F8PbSr3 (Pm-3m) by DFT (PBE) => elastic tensor component C44 25.85 GPa, Hill-averaged Poisson ratio 0.307, longitudinal acoustic velocity (polycrystalline average) 4.559 km/s, polycrystalline shear wave velocity 2.404 km/s, Debye temperature Θ_D from the average sound velocity 310.7 K
Mg4O7Zn3 (R-3m) by rigid-ion Morse (force field) => elastic tensor component C44 102.1 GPa, Hill-averaged Poisson ratio 0.251, longitudinal acoustic velocity (polycrystalline average) 7.856 km/s, polycrystalline shear wave velocity 4.529 km/s, Debye temperature Θ_D from the average sound velocity 711.4 K
BIn5N6 (R3) by MACE-MPA-0 (machine-learned potential) => elastic tensor component C44 50.39 GPa, Hill-averaged Poisson ratio 0.309, longitudinal acoustic velocity (polycrystalline average) 5.311 km/s, polycrystalline shear wave velocity 2.791 km/s, Debye temperature Θ_D from the average sound velocity 387.9 K
ordered Ge0.75Si0.25 (P-6m2) by MACE-MPA-0 (machine-learned potential) => elastic tensor component C44 38.45 GPa
Cu (Fm-3m) by optB88-vdW => elastic tensor component C44 72.62 GPa; vs measured: C44 = 75.7 GPa (fcc)
L12 NbZn3 (Pm-3m) by DFT (PBE) => elastic tensor component C44 90.99 GPa, Hill-averaged Poisson ratio 0.257, longitudinal acoustic velocity (polycrystalline average) 5.345 km/s, polycrystalline shear wave velocity 3.056 km/s, Debye temperature Θ_D from the average sound velocity 408.1 K
Hg3S2Se (I-4m2) by DFT-LDA (remark: doubtful) => elastic tensor component C44 22.08 GPa, Hill-averaged Poisson ratio 0.394, longitudinal acoustic velocity (polycrystalline average) 3.229 km/s, polycrystalline shear wave velocity 1.351 km/s, Debye temperature Θ_D from the average sound velocity 153.7 K
ordered Sn0.125Si0.875 (I-42m) by PET-MAD-S 1.6 (machine-learned potential) => elastic tensor component C44 59.70 GPa, Hill-averaged Poisson ratio 0.247, empirical Vickers hardness estimate 7.278 GPa, longitudinal acoustic velocity (polycrystalline average) 6.906 km/s, polycrystalline shear wave velocity 4.002 km/s, Debye temperature Θ_D from the average sound velocity 473.7 K
Na2Cd3Te4 (P-43m) by PBE+D3(BJ) => elastic tensor component C44 0.82 GPa
SrCaCu2O4 (P4/mmm) by MACE-MPA-0 (machine-learned potential) => elastic tensor component C44 39.60 GPa, Hill-averaged Poisson ratio 0.263, longitudinal acoustic velocity (polycrystalline average) 6.191 km/s, polycrystalline shear wave velocity 3.510 km/s, Debye temperature Θ_D from the average sound velocity 496.2 K
C3Tl4 (R-3m) by PET-MAD-S 1.6 (machine-learned potential) => elastic tensor component C44 28.61 GPa, Hill-averaged Poisson ratio 0.280, longitudinal acoustic velocity (polycrystalline average) 3.339 km/s, polycrystalline shear wave velocity 1.845 km/s, Debye temperature Θ_D from the average sound velocity 227.5 K
Al3O6Sc (R3) by MACE-MPA-0 (machine-learned potential) => elastic tensor component C44 106.0 GPa, Hill-averaged Poisson ratio 0.268, longitudinal acoustic velocity (polycrystalline average) 9.528 km/s, polycrystalline shear wave velocity 5.368 km/s, Debye temperature Θ_D from the average sound velocity 841.1 K
ordered In0.5Ga0.5Sb (P3m1) by DFT (PBE) (remark: doubtful) => elastic tensor component C44 18.30 GPa, Hill-averaged Poisson ratio 0.261, empirical Vickers hardness estimate 3.387 GPa, longitudinal acoustic velocity (polycrystalline average) 3.604 km/s, polycrystalline shear wave velocity 2.049 km/s, Debye temperature Θ_D from the average sound velocity 210.9 K
ordered InP0.25As0.75 (I-42m) by PET-OMAD-S (machine-learned potential) => elastic tensor component C44 36.25 GPa, Hill-averaged Poisson ratio 0.291, empirical Vickers hardness estimate 4.058 GPa, longitudinal acoustic velocity (polycrystalline average) 4.113 km/s, polycrystalline shear wave velocity 2.232 km/s, Debye temperature Θ_D from the average sound velocity 245.6 K
Sr2Ni2O5 (P4/mmm) by SevenNet-l3i5 (machine-learned potential) => elastic tensor component C44 34.47 GPa
Al3Cu2Pt (P4/mmm) by PET-OMat-S (machine-learned potential) => elastic tensor component C44 76.11 GPa, Hill-averaged Poisson ratio 0.403
AlCu2GaO4 (P-3m1) by SevenNet-l3i5 (machine-learned potential) => elastic tensor component C44 32.47 GPa
AlAuGa (F-43m), using the CuGaAl cell parameters by DFT (r2SCAN) => elastic tensor component C44 41.95 GPa, Hill-averaged Poisson ratio 0.434, longitudinal acoustic velocity (polycrystalline average) 5.124 km/s, polycrystalline shear wave velocity 1.746 km/s, Debye temperature Θ_D from the average sound velocity 236.1 K
C2N2Ti3V (R-3m) by GFN1-xTB (tight binding) => elastic tensor component C44 115.0 GPa
HgMg3S3Se (P3m1) by PET-OMat-S (machine-learned potential) => elastic tensor component C44 15.95 GPa, Hill-averaged Poisson ratio 0.348, longitudinal acoustic velocity (polycrystalline average) 4.432 km/s, polycrystalline shear wave velocity 2.141 km/s, Debye temperature Θ_D from the average sound velocity 245.3 K
BiInN2 (R-3m) by DFT (PBE) => elastic tensor component C44 63.01 GPa, Hill-averaged Poisson ratio 0.293, longitudinal acoustic velocity (polycrystalline average) 4.830 km/s, polycrystalline shear wave velocity 2.614 km/s, Debye temperature Θ_D from the average sound velocity 351.2 K
Cl2P2TaY (R-3m) by PET-OMat-S (machine-learned potential) => elastic tensor component C44 25.80 GPa
hexagonal WO3 (P6/mmm) by PET-MAD-S 1.6 (machine-learned potential) => elastic tensor component C44 61.41 GPa
N2TaV (P-3m1) by MACE-MPA-0 (machine-learned potential) => elastic tensor component C44 95.39 GPa, Hill-averaged Poisson ratio 0.313, longitudinal acoustic velocity (polycrystalline average) 6.289 km/s, polycrystalline shear wave velocity 3.279 km/s, Debye temperature Θ_D from the average sound velocity 507.8 K